DFT results

orthorhombic Sr2MnAs2 (Cmc21, No. 36) by r2SCAN+rVV10 shifted to the HSE06 gap => refractive index at long wavelengths 2.86, electronic permittivity 8.15, refractive index at 589 nm 3.61, birefringence at long wavelengths 0.050, birefringence at 589 nm 0.160, onset of direct absorption at 1 per μm 1.99 eV
VCrRuGe (F-43m) by DFT (r2SCAN) => interband ε2 (0.5 eV) 20, interband ε2 (0.75 eV) 22, interband ε2 (1 eV) 21, interband ε2 (1.25 eV) 23, interband ε2 (1.5 eV) 15, interband ε2 (2 eV) 25